Simulation summary

VTiSr2N4 in #99, double counting: fixed, bands: r2scan, kelvin: 600 by r2SCAN+DMFT at 600 K with a fixed double counting → relative DMFT spectral weight of the magnetic ions at the poorer gap edge (taken as 0 for no gap or a gap set by a wide band) 0.00 %